First-principles data

With MS2, we obtain for Ir substituting for Al in PdAl in P213 (1 in 16) (remark: doubtful: it includes the strain energy of another functional's geometry) a substitution energy of 2.92 eV.
Calculations on Pb replacing Pt (Pb_Pt) in Cu3Au-type PtCu3 (site fraction 1/8) with r2SCAN+SOC yield a density of states within about 0.4 eV of the Fermi level of 0.304 states/eV per atom.
With vdW-DF2, we obtain for the ordered CdS0.2Se0.8 (100) surface in I-4, No. 82 (9.5 Å thick film) an ionization potential of 5.66 eV.
Calculations on Pb2HfNbO6 in Fm-3m, No. 225 with HSE03 yield a density of states within about 0.4 eV of the Fermi level of 0.357 states/eV per atom.
Calculations on SrZnSn2 in P21/m with r²SCAN yield a volume of 27.3 Å³/atom.
Calculations on the CaBi (10-10) surface in P63/mmc, No. 194 (16.8 Å thick film) with r²SCAN (remark: doubtful) yield a work function of 2.88 eV.
Calculations on a (001)-oriented film of VFe2Pt2 (approximately 8 Å in thickness, {110}-oriented in the parent tetragonal frame, nickel in place of the outermost platinum) with GGA-PBEsol (remark: doubtful) yield a magnetic moment of 0.81 μB/atom.
With GGA-PBEsol, we obtain for NbIr in P21/m, No. 11 a lattice constant a of 2.820 Å, a lattice constant b of 4.575 Å, a lattice constant c of 4.898 Å, a density of 15.04 g/cm³, a mean distance to the nearest neighbour of 2.635 Å and a β of the conventional cell of 95.07 °. When NbIr (L1_0, P4/mmm) is measured, the density is 15.2 g/cm³.
Calculations on a neutral Ge vacancy (site 3 of 4) in Rh3IrGe4 in Pm (32-atom cell, from the pure elements) with HSE (remark: doubtful: it includes the strain energy of another functional's geometry) yield a formation energy of 3.58 eV.
Calculations on Ca replacing Mg (Ca_Mg) in MgCdZnO3 in C2/m, No. 12 (site fraction 1/6) with r2SCANh yield a theoretical widest gap near the Fermi level of 2.120 eV and a theoretical gap between filled and empty levels of 2.120 eV.
With r2SCAN+SOC, we obtain for Ga replacing Al (Ga_Al) (next to 6 Al, 3 Cu and 3 W) in ordered W0.5Mo0.5CuAl4 in P312, No. 149 (site fraction 1/24) a density of states within about 0.4 eV of the Fermi level of 0.534 states/eV per atom.
With r2SCAN+SOC, we obtain for the Mg3Y3Au2Cu (10-10) surface in P-62m, No. 189 (6.5 Å thick film) a theoretical band gap of 0.00 eV.
With rev-vdW-DF2, we obtain for the BaPdAg2 (11-20) surface in R-3m, No. 166 (9.3 Å thick film) a work function of 3.64 eV.
Calculations on a neutral Ir-site vacancy (V_Ir) in Zr3IrN in Cmcm, No. 63 (30-atom simulation cell) with r²SCAN yield a mean outward shift of the defect site's first shell of neighbours of -0.012 Å and a largest shift of a host atom of 0.089 Å.
Calculations on Pt2Cu13 in P-1, No. 2 with r²SCAN yield a volume of 12.0 Å³/atom.
Calculations on Cu replacing Au (Cu_Au) (next to 6 Al) in Sr2Au5Al5 in Pmmm, No. 47 (site fraction 1/10) with v2-sregTM yield a density of states within about 0.4 eV of the Fermi level of 0.372 states/eV per atom.
With r²SCAN, we obtain for Sn replacing Mg (Sn_Mg) (site 3 of 3) in Mg5Ag6Al in C2/m, No. 12 (site fraction 1/10) a substitution energy of 0.62 eV.
With r2SCAN+rVV10, we obtain for a neutral vanadium antisite on the Mn site in TiV2Mn in Immm, No. 71 (36-atom simulation cell) a density of states within about 0.4 eV of the Fermi level of 1.020 states/eV per atom.
Calculations on K2NaCrF6 in Fm-3m with GGA-PBEsol yield a magnetic moment of 0.30 μB/atom.
Calculations on the (100) surface of FeSO4 in Pmn21 (8.9 Å film) with HISS (remark: not the ground state) yield an ionization potential of 8.20 eV.
Calculations on I replacing S (I_S) (site 1 of 4) in SeS2 in P1, No. 1 (doped with 6.25% iodine) with TM yield a theoretical gap between filled and empty levels of 0.695 eV.
With PET-OMAD-S (machine-learned potential), we obtain for Y4SeS2 in R-3m (remark: without LO-TO splitting) a highest zone-center phonon of 312 cm-1.
With GGA-PBEsol, we obtain for Cs2CrHg2Br4 in I4/mmm, No. 139 a theoretical widest gap near the Fermi level of 0.356 eV and a theoretical gap between filled and empty levels of 0.356 eV.
Calculations on Au replacing Pd (Au_Pd) (site 2 of 7) in Pt3Pd13 in Amm2, No. 38 (site fraction 1/26) with r²SCAN yield a lattice constant a of 7.871 Å, a lattice constant b of 7.821 Å, a lattice constant c of 7.823 Å, a mean distance from the doped site to its 12 nearest neighbours of 2.787 Å and a change in volume per atom of 0.539 %.
With r2SCAN+rVV10, we obtain for a neutral Ta antisite on the Co site (Ta_Co) (site 2 of 2) in TaCo6Al in P-6m2, No. 187 (24-atom simulation cell) a density of states within about 0.4 eV of the Fermi level of 0.756 states/eV per atom, a spin polarisation near the Fermi level of -43.74 %, a net spin moment of the cell of 16.8 μB and a largest spin moment on one atom of 1.545 μB.
Calculations on Pb substituting for Hf in HfTi4NbN6 in P4mm (1 in 4) with HSE yield a substitution energy of 6.76 eV.
With GGA-PBEsol, we obtain for Mg replacing Sn (Mg_Sn) (next to 3 Ge and 1 Si) in ordered Si0.5Ge0.25Sn0.25 in P3m1, No. 156 (site fraction 1/12) (remark: doubtful) a substitution energy of 0.47 eV.
Calculations on the Mn (0001) surface in P63/mmc, No. 194 (9.9 Å thick film) with PBEsol+DMFT yield a largest lasting moment of a d shell in the paramagnet of 0.709 μB, a largest instantaneous moment of a d shell of 2.285 μB and a mass enhancement of the quasiparticles of 1.668.
With r²SCAN, we obtain for Pt4Cu3 in R3, No. 146 a lattice constant a of 7.131 Å and a lattice constant c of 6.598 Å.
Calculations on a neutral Hf antisite on the Au site (Hf_Au) in Hf3IrAu2Al3 in P31m, No. 157 (pure-element reservoirs, 27-atom supercell) with DFT-LDA (remark: doubtful: it includes the strain energy of another functional's geometry) yield a formation energy of 3.25 eV.
With WC, we obtain for Cr replacing vanadium (Cr_V) (8-fold site) in V5BGe3 in P63/mcm, No. 193 (site fraction 1/20) (remark: doubtful: it includes the strain energy of another functional's geometry) a substitution energy of 0.73 eV.
With MS2, we obtain for the (11-20) surface of PbSnPo2 in R-3m (9.2 Å film) an ionization potential of 4.42 eV.